Sb2Te3(0001) (R-3m)/CdS(111)A (F-43m) interface
functional: r²SCAN+rVV10
work of separation: 0.37 J/m²
shortest distance across: 3.18 Å
interface dipole: -0.45 eV

GaAs(100) (F-43m)/LiOH(001) (P4/nmm) interface
functional: r²SCAN+rVV10
work of separation: 0.37 J/m²
shortest distance across: 1.98 Å
interface dipole: 2.78 eV

interface between Co(0001) and Si-terminated La2SiO5(010) (X1 oxyorthosilicate type)
functional: r²SCAN+rVV10
remark: this method failed a lab check: a work of adhesion's change between two substrates
work of separation: 1.02 J/m²
work of adhesion (at most twice the metal's surface energy): 1.02 J/m²
contact angle: 127 degrees

ZrSi2(021) (Cmcm)/CaCN2(01-12) (R-3m) interface
functional: r²SCAN+rVV10
remark: this method failed a lab check: work of separation
work of separation: 0.68 J/m²

SiGe(110) (F-43m)/ZnCN2(110) (I-42d) interface
functional: r²SCAN+rVV10
work of separation: 0.99 J/m²
shortest distance across: 1.83 Å
interface dipole: -0.33 eV

ScAs(100) (Fm-3m)/BaI2(100) (Pnma) interface
functional: r²SCAN+rVV10
remark: this method failed a lab check: work of separation
work of separation: 0.34 J/m²

Rh2S3(001) (Pbcn)/B6P(10-11) (R-3m) interface
functional: r²SCAN+rVV10
work of separation: 3.36 J/m²
shortest distance across: 1.84 Å
interface dipole: 0.20 eV

Cu3Au(111) on Zr-ended ZrB2(0001) (aluminium diboride structure)
functional: r²SCAN+rVV10
work of separation: 4.02 J/m²
work of adhesion (at most twice the metal's surface energy): 3.26 J/m²
contact angle: 0 degrees
spacing: 2.40 Å

Pnma MgB4(101) on R3m GeTe(11-20)
functional: r²SCAN+rVV10
work of separation: 1.56 J/m²
shortest distance across: 2.10 Å
interface dipole: -1.66 eV

TiSi(001) (Pnma)/MnTe(11-20) (P63/mmc) interface
functional: r²SCAN+rVV10
remark: this method failed a lab check: work of separation
work of separation: 1.18 J/m²

Cu(100) (Fm-3m)/Pb2ZrTiO6(110) (I4mm) [perovskite (100)] interface
functional: r²SCAN+rVV10
remark: this method failed a lab check: work of separation
work of separation: 1.40 J/m²

I-43d Th3P4(110) on F-43m AlSb(110)
functional: r²SCAN+rVV10
work of separation: 1.27 J/m²
shortest distance across: 2.30 Å
interface dipole: -0.50 eV